DFT results

- isolated Na adatom on Pd(100): transition-state theory on r2SCAN+rVV10 with PBEsol's prefactor (remark: this method missed its lab check on barriers; the slab's magnetism may be an artefact; only a scale, as the barrier is under 3 kT) rate per path of hopping in the easiest direction (400 °C) 1.8e+11 s⁻¹
- Ti substituted on the Si site at the CoSi2 (fluorite) Σ3 (112)[1-10] symmetric tilt boundary, 0.96 solutes per nm² of boundary: r2SCAN + Landauer transport (remark: this method missed its lab check on pure metals' clean boundaries; may not be converged) specific resistance added to the clean boundary's 0.15 fΩ m², specific resistance 1.86 fΩ m², mean electron reflection probability 60.2 %, Landauer conductance per area 0.3231 ×10¹⁵ S/m²
- alpha-Al2O3 (No. 167), Ir interstitial (Ir_i), lowest formation energy configuration for each q: DD-r2SCAN (remark: the same atoms are lower as another defect; not checked against measurements) lowest principal value of the elastic dipole (positive if it expands the crystal) (charge +3, Fermi level at the valence band top) 16.6 eV, middle principal value of the elastic dipole (positive if it expands the crystal) (charge +3, Fermi level at the valence band top) 16.6 eV, highest principal value of the elastic dipole (positive if it expands the crystal) (charge +3, Fermi level at the valence band top) 63.6 eV
- Mo3Al (No. 223), freestanding [110]-oriented nanowire, 0.64 nm in diameter,, wire stoichiometry Al4Mo11, 15 atoms in the 1D unit cell: DFT-r2SCAN (remark: not checked against measurements) excess energy over the bulk crystal (0 K, surplus atoms referred to Al metal) 1.728 eV/atom, excess energy per nominal surface area (0 K, surplus atoms referred to Al metal) 2.94 J/m²
- CH4 adsorbed on fluorinated MgO(111), with 13.1 bridging F per nm², coverage 1.09 per nm², intact: HSE06-D3//r2SCAN+rVV10 (remark: not checked against measurements) adsorption energy (negative if bound) -0.15 eV
- TiO2/HfO2 superlattice (rutile phase, (100) stacking), (m, n) = (7, 1) cation layers, stress σ = 0, space group P2/m: HSE06 on r2SCAN+rVV10 geometries (remark: not checked against measurements; the rutile cell can't hold a distortion that may lower it) calculated band gap 3.48 eV
- SiMe3Cl adsorbed on fluorinated anatase TiO2(001), with 4.7 terminal F per nm², undissociated, 0.78 molecules/nm²: r2SCAN+rVV10 (remark: not checked against measurements; the real surface's reconstruction is left out; at best metastable, as a reacted form is lower in r2SCAN+rVV10) adsorption energy (negative if bound) -0.56 eV
- monoclinic HfO2 (No. 14), Ta-H pair (Ta_Hf–H_i), spin magnetic moments of 1 and 2 μB in charge states -1 and -2, respectively, metastable in charge state -1: DFT-HSE06 (remark: the pair isn't bound at some charges; the host also self-traps holes; such energies were too low in their lab check) vertical emission energy if radiative (hole capture at charge -2) 4.44 eV
- interstitial H near the interface of amorphous Al2O3 on amorphous Si3N4, 4.0 Å into the amorphous Si3N4 from interface 2, bonded to 1 N at charge +1, bonded to 1 N at charge -1: HISS (remark: one site in one model; a metastable level in HSE06; the H stays a proton, with its electrons on the stack's own atoms; the same calculation in HSE06 missed its lab check) transition level above valence band of amorphous Si3N4 (0/-1) 1.01 eV
- V_O–F complex near the interface of SiO2 with Si(001), model 2, 0.8 Å from interface 1 on the Si side: DFT-r2SCAN (remark: one site in one model; the passivant doesn't stay bonded at the defect; not checked against measurements) binding energy (positive if bound) relative to a free F atom (charge 0 before and after) 4.04 eV
- tetragonal GeO2, Ni replacing Ge (NiGe), charge -2, spin 1, about D2h symmetry, nucleus: O with 2 Ge at 1.81 Å and 1 Ni at 1.99 Å, 1.99 Å from the atom with the most spin, mean of 4 alike: DFT-HSE06 (remark: the sign means little, as η is near 1) quadrupole coupling eQVzz/h of ¹⁷O -7.22 MHz, field-gradient asymmetry η 0.93
- MoN (No. 62), Fe diffusing by the vacancy mechanism, replacing molybdenum, paired with a molybdenum vacancy, with b < c < a: DFT-r2SCAN (remark: this method missed its lab check; the perfect host can distort, which makes this less sure) activation energy of diffusion at a fixed vacancy concentration 2.21 eV